WV2IrO8 (Imm2), Mo substituting for V (site 2 of 2), 1 in 6 by DFT (r2SCAN) => N(E) within ~0.4 eV of EF 0.197 states/eV per atom, DOS spin polarization near EF 80.55 %, total magnetic moment per cell 7.998 Bohr magnetons, largest single-site spin moment (m_max) 1.480 Bohr magnetons
tetragonal RhZn2Ga (P4/mmm, No. 123), neutral Rh_Zn defect, 32 atoms per supercell by r²SCAN+rVV10 => N(E) within ~0.4 eV of EF 0.345 states/eV per atom
Ta4WRu3 (I4/mmm) by DFT (r2SCAN) => N(E) within ~0.4 eV of EF 0.812 states/eV per atom
BaAu6Si8 (R-3), Ga substituting for Si (6-fold site), 1 in 16 by DFT (PBEsol) => N(E) within ~0.4 eV of EF 0.363 states/eV per atom
cubic UAs (uranium monoarsenide) (Fm-3m, No. 225) by DFT (r2SCAN) => N(E) within ~0.4 eV of EF 1.463 states/eV per atom, DOS spin polarization near EF 69.23 %, largest single-site spin moment (m_max) 2.320 Bohr magnetons; vs observed: ordered moment = 1.93 μB (rock-salt, for U, antiferromagnetic phase between 66 and 128 K, neutron diffraction)
hexagonal Ni2Ge (dinickel germanide) (P-62m, No. 189), neutral Ge_Ni defect (13-fold site), 27 atoms per supercell by DFT (PBEsol) => N(E) within ~0.4 eV of EF 0.332 states/eV per atom
ScHf3Al8 (P3m1) by BLYP => N(E) within ~0.4 eV of EF 0.424 states/eV per atom
orthorhombic LiIrSn4 (Fmmm, No. 69) by DFT (r2SCAN) => N(E) within ~0.4 eV of EF 0.204 states/eV per atom
LaRh6Sn4 (P-6m2), In substituting for Sn (9-fold site), 1 in 12 by MS-B86bl => N(E) within ~0.4 eV of EF 0.501 states/eV per atom
tetragonal La2Rh4AgSb3 (P-4m2, No. 115), neutral La_Rh defect (site 2 of 3), 30 atoms per supercell by r²SCAN+SOC (remark: doubtful: the average over energy may be far from the value at the Fermi level itself, and can even change the other way) => N(E) within ~0.4 eV of EF 0.519 states/eV per atom
anti-ReO3-type trisodium nitride by DFT (r2SCAN) => N(E) within ~0.4 eV of EF 0.647 states/eV per atom
triclinic Pd4Au2Ag (P1, No. 1), neutral V_Au defect (next to 2 Ag, 2 Au and 8 Pd), 28 atoms per supercell by DFT (r2SCAN) => N(E) within ~0.4 eV of EF 1.024 states/eV per atom
rhombohedral LaPd3RhHg (R3m, No. 160) by revTPSS => N(E) within ~0.4 eV of EF 0.714 states/eV per atom, alloy formation enthalpy from the F-43m parent compounds LaPd4Hg and LaRh4Hg 25.75 meV/atom
tetragonal K2VFCl4 (P4/mmm, No. 123), neutral v_V defect, 32 atoms per supercell by DFT (PBEsol) => N(E) within ~0.4 eV of EF 0.435 states/eV per atom, DOS spin polarization near EF 67.35 %, total magnetic moment per cell 3.011 Bohr magnetons, largest single-site spin moment (m_max) 0.814 Bohr magnetons
monoclinic NiCu8Al3 (C2, No. 5), Li_Cu defect (site 5 of 5), 1-in-32 replacement by BEEF-vdW => N(E) within ~0.4 eV of EF 0.343 states/eV per atom
Y2RhAl8 (P4/mmm), neutral He interstitial, 33-atom cell by hybrid DFT (HSE06) => N(E) within ~0.4 eV of EF 0.238 states/eV per atom
tetragonal CaRh2GaSi (I4mm, No. 107), As_Si defect, 1-in-5 replacement by BLYP => N(E) within ~0.4 eV of EF 0.391 states/eV per atom
η2-AlCu, Ga_Cu defect (site 2 of 3), 6.67% Ga substitution by DFT (LDA) => N(E) within ~0.4 eV of EF 0.229 states/eV per atom
monoclinic Co6AgCu (C2/m, No. 12) by vdW-DF-C09 => N(E) within ~0.4 eV of EF 1.219 states/eV per atom, DOS spin polarization near EF -71.69 %, largest single-site spin moment (m_max) 1.622 Bohr magnetons
monoclinic La4SnAsS2 (P2/m, No. 10), P_As defect, 1-in-4 replacement by HISS => N(E) within ~0.4 eV of EF 0.243 states/eV per atom
monoclinic InAl5N4P2 (Cm, No. 8), Ge_Al defect (site 3 of 5), 1-in-15 replacement by BEEF-vdW => N(E) within ~0.4 eV of EF 0.062 states/eV per atom
Hf2GaN (P63/mmc) by r²SCAN-L => N(E) within ~0.4 eV of EF 0.311 states/eV per atom
trigonal MoMnGaC (P-3m1, No. 164), Ge_Ga defect, 1-in-8 replacement by DFT (r2SCAN) => N(E) within ~0.4 eV of EF 0.430 states/eV per atom, DOS spin polarization near EF -21.01 %, total magnetic moment per cell 18.61 Bohr magnetons, largest single-site spin moment (m_max) 2.448 Bohr magnetons
monoclinic Hf2Se3Te (C2/m, No. 12), Bi_Te defect, 1-in-4 replacement by DFT (LDA) => N(E) within ~0.4 eV of EF 0.257 states/eV per atom
cubic TiW2Mn (F-43m, No. 216), Fe_Mn defect, 1-in-8 replacement by DFT (PBEsol) => N(E) within ~0.4 eV of EF 0.636 states/eV per atom
Ag5Cu3 (Pmm2), In substituting for Ag (next to 7 Ag and 6 Cu), 1 in 20 by DFT (r2SCAN) => N(E) within ~0.4 eV of EF 0.280 states/eV per atom
rhombohedral RbYbO2 (R-3m, No. 166) by DFT (r2SCAN) => N(E) within ~0.4 eV of EF 2.184 states/eV per atom
tetragonal Ru2Al3 (I4/mmm, No. 139), Cr_Ru defect, 1-in-10 replacement by hybrid DFT (HSE06) => N(E) within ~0.4 eV of EF 0.196 states/eV per atom, DOS spin polarization near EF -8.02 %, total magnetic moment per cell 3.517 Bohr magnetons, largest single-site spin moment (m_max) 3.401 Bohr magnetons
MnIr3Al2 (P4/mmm), neutral Mn vacancy, 24-atom cell by DFT (PBEsol) => N(E) within ~0.4 eV of EF 0.450 states/eV per atom, DOS spin polarization near EF 19.64 %, total magnetic moment per cell 3.131 Bohr magnetons, largest single-site spin moment (m_max) 3.115 Bohr magnetons
tetragonal La8Ge5Sb (I-4, No. 82) by optB86b-vdW => N(E) within ~0.4 eV of EF 0.672 states/eV per atom
V2TaNbO8 (Cmm2), neutral Nb-on-V antisite (site 2 of 2), 24-atom cell by WC => N(E) within ~0.4 eV of EF 0.398 states/eV per atom, DOS spin polarization near EF 58.21 %, total magnetic moment per cell 7.916 Bohr magnetons, largest single-site spin moment (m_max) 1.650 Bohr magnetons
cubic IrRh7 (Fm-3m, No. 225) by DFT (LDA) => N(E) within ~0.4 eV of EF 1.303 states/eV per atom